Within transition-state theory on r²SCAN+rVV10 with rev-vdW-DF2's prefactor, a single Mo adatom on bare RuAl(110) (remark: this method missed its lab check on barriers; the slab's magnetism may be an artefact) is found to have a per-path rate constant for hopping in the lowest-barrier direction at 25 °C of 3e-10 s⁻¹, a per-path rate constant for hopping in the lowest-barrier direction at 100 °C of 8.3e-06 s⁻¹, a per-path rate constant for hopping in the lowest-barrier direction at 250 °C of 0.97 s⁻¹ and a per-path rate constant for hopping in the lowest-barrier direction at 400 °C of 630 s⁻¹.
a single Cu adatom on the Ta(110) surface whose outermost layer is one-quarter Sb was studied in transition-state theory on RPBE with r²SCAN+rVV10's prefactor (remark: not checked against measurements; probably depends on the cell's size; the added element's arrangement is assumed), where its per-path rate constant for hopping in the lowest-barrier direction at 25 °C equals 690 s⁻¹, its per-path rate constant for hopping in the lowest-barrier direction at 100 °C equals 55000 s⁻¹, its per-path rate constant for hopping in the lowest-barrier direction at 250 °C equals 8.2e+06 s⁻¹ and its per-path rate constant for hopping in the lowest-barrier direction at 400 °C equals 1.3e+08 s⁻¹.
Within transition-state theory on RPBE with r²SCAN+rVV10's prefactor, a single Cu adatom on one pseudomorphic layer of W grown on Mo(110) (remark: not checked against measurements; the added element's arrangement is assumed) is found to have a per-path rate constant for hopping in the lowest-barrier direction at 25 °C of 3e+07 s⁻¹, a per-path rate constant for hopping in the lowest-barrier direction at 100 °C of 2.4e+08 s⁻¹, a per-path rate constant for hopping in the lowest-barrier direction at 250 °C of 2.7e+09 s⁻¹ and a per-path rate constant for hopping in the lowest-barrier direction at 400 °C of 1e+10 s⁻¹.
an individual copper adatom on a two-monolayer pseudomorphic rhodium film on Ru(0001) was studied in transition-state theory on PBEsol (remark: not checked against measurements; the added element's arrangement is assumed; only a scale, as the barrier is under 3 kT), where its per-path rate constant for hopping in the lowest-barrier direction at 250 °C equals 1.6e+11 s⁻¹ and its per-path rate constant for hopping in the lowest-barrier direction at 400 °C equals 2.8e+11 s⁻¹.
a single Mo adatom on the Ti(0001) surface was studied in transition-state theory on RPBE with PBEsol's prefactor (remark: the same calculation in r2SCAN+rVV10 missed its lab check on barriers; functionals disagree on its spin), where its per-path rate constant for hopping in the lowest-barrier direction at 25 °C equals 4.7e+09 s⁻¹, its per-path rate constant for hopping in the lowest-barrier direction at 100 °C equals 1.5e+10 s⁻¹ and its per-path rate constant for hopping in the lowest-barrier direction at 250 °C equals 6e+10 s⁻¹.
Within transition-state theory on RPBE with r²SCAN+rVV10's prefactor, a single Ir adatom on Ir(111) with Ag in a quarter of its top layer (remark: not checked against measurements; the added element's arrangement is assumed) is found to have a per-path rate constant for hopping in the lowest-barrier direction at 25 °C of 1.1e-16 s⁻¹, a per-path rate constant for hopping in the lowest-barrier direction at 100 °C of 5.8e-11 s⁻¹, a per-path rate constant for hopping in the lowest-barrier direction at 250 °C of 0.00019 s⁻¹ and a per-path rate constant for hopping in the lowest-barrier direction at 400 °C of 0.78 s⁻¹.
Within transition-state theory on r²SCAN+rVV10, a single Ru adatom on bare NiAl(110) (remark: this method missed its lab check on barriers) is found to have a per-path rate constant for hopping in the lowest-barrier direction at 25 °C of 71 s⁻¹, a per-path rate constant for hopping in the lowest-barrier direction at 100 °C of 9900 s⁻¹, a per-path rate constant for hopping in the lowest-barrier direction at 250 °C of 2.8e+06 s⁻¹ and a per-path rate constant for hopping in the lowest-barrier direction at 400 °C of 6.3e+07 s⁻¹.
a single Rh adatom on the W(211) surface was studied in transition-state theory on RPBE with PBEsol's prefactor (remark: the same calculation in r2SCAN+rVV10 missed its lab check on barriers), where its per-path rate constant for hopping in the lowest-barrier direction at 25 °C equals 33000 s⁻¹, its per-path rate constant for hopping in the lowest-barrier direction at 100 °C equals 1.2e+06 s⁻¹, its per-path rate constant for hopping in the lowest-barrier direction at 250 °C equals 7.3e+07 s⁻¹ and its per-path rate constant for hopping in the lowest-barrier direction at 400 °C equals 7.1e+08 s⁻¹.
a single Cu adatom on monolayer WSe2 was studied in transition-state theory on HSE06//r²SCAN+rVV10 with r²SCAN+rVV10's prefactor (remark: the same calculation in r2SCAN+rVV10 missed its lab check on barriers), where its per-path rate constant for hopping in the lowest-barrier direction at 25 °C equals 1.7e+11 s⁻¹.
Within transition-state theory on RPBE with r²SCAN+rVV10's prefactor, an isolated Ni adatom on the bare TiN(100) surface (remark: the same calculation in r2SCAN+rVV10 missed its lab check on barriers; the program warned about an electronic state) is found to have a per-path rate constant for hopping in the lowest-barrier direction at 25 °C of 130000 s⁻¹, a per-path rate constant for hopping in the lowest-barrier direction at 100 °C of 3.2e+06 s⁻¹, a per-path rate constant for hopping in the lowest-barrier direction at 250 °C of 1.3e+08 s⁻¹ and a per-path rate constant for hopping in the lowest-barrier direction at 400 °C of 1e+09 s⁻¹.
Within transition-state theory on RPBE with r²SCAN+rVV10's prefactor, an isolated ruthenium adatom on the (110) surface of copper subjected to 3% tensile biaxial strain (remark: not checked against measurements; the adatom is metastable, as it's lower once it enters or rearranges the surface) is found to have a per-path rate constant for hopping in the lowest-barrier direction at 25 °C of 1.6e+06 s⁻¹, a per-path rate constant for hopping in the lowest-barrier direction at 100 °C of 2.8e+07 s⁻¹, a per-path rate constant for hopping in the lowest-barrier direction at 250 °C of 7.4e+08 s⁻¹ and a per-path rate constant for hopping in the lowest-barrier direction at 400 °C of 4.5e+09 s⁻¹.
a single Cu adatom on one pseudomorphic layer of Ru grown on Rh(111) was studied in transition-state theory on PBEsol (remark: not checked against measurements; the added element's arrangement is assumed), where its per-path rate constant for hopping in the lowest-barrier direction at 25 °C equals 1.8e+10 s⁻¹ and its per-path rate constant for hopping in the lowest-barrier direction at 100 °C equals 4.8e+10 s⁻¹.
Within transition-state theory on r²SCAN+rVV10 with RPBE's prefactor, a single V adatom on the Co(0001) surface (remark: this method missed its lab check on barriers; functionals disagree on its spin) is found to have a per-path rate constant for hopping in the lowest-barrier direction at 25 °C of 3.9e+10 s⁻¹ and a per-path rate constant for hopping in the lowest-barrier direction at 100 °C of 9.5e+10 s⁻¹.
a single Ru adatom on bare WC(0001), ending in W was studied in transition-state theory on rev-vdW-DF2 with r²SCAN+rVV10's prefactor (remark: the same calculation in r2SCAN+rVV10 missed its lab check on barriers), where its per-path rate constant for hopping in the lowest-barrier direction at 25 °C equals 18 s⁻¹, its per-path rate constant for hopping in the lowest-barrier direction at 100 °C equals 3500 s⁻¹, its per-path rate constant for hopping in the lowest-barrier direction at 250 °C equals 1.4e+06 s⁻¹ and its per-path rate constant for hopping in the lowest-barrier direction at 400 °C equals 3.9e+07 s⁻¹.
Within transition-state theory on r²SCAN+rVV10, a single H adatom on Al(111) (remark: this method missed its lab check on barriers) is found to have a per-path rate constant for hopping in the lowest-barrier direction at 25 °C of 4.9e+10 s⁻¹, a per-path rate constant for hopping in the lowest-barrier direction at 100 °C of 1.7e+11 s⁻¹ and a per-path rate constant for hopping in the lowest-barrier direction at 250 °C of 7.1e+11 s⁻¹.
a single Au adatom on Si(111), with one H on each top Si atom was studied in transition-state theory on rev-vdW-DF2 (remark: the same calculation in r2SCAN+rVV10 missed its lab check on barriers; it has partly or wholly broken a bond of the surface; the program warned about an electronic state; the prefactor is assumed, and may be tenfold off), where its per-path rate constant for hopping in the lowest-barrier direction at 25 °C equals 1100 s⁻¹, its per-path rate constant for hopping in the lowest-barrier direction at 100 °C equals 130000 s⁻¹, its per-path rate constant for hopping in the lowest-barrier direction at 250 °C equals 3.1e+07 s⁻¹ and its per-path rate constant for hopping in the lowest-barrier direction at 400 °C equals 6.8e+08 s⁻¹.